Calculated properties

* pre-reactive complex of WOCl$_4$ and NH$_3$ in their gas-phase addition to form W(NH$_2$)(OH)Cl$_4$, singlet: PW6B95-D3(BJ)//ωB97X-D3(BJ) (remark: not checked against measurements) relative enthalpy at 298 K (vs. separated reactants) -65.7 kJ mol⁻¹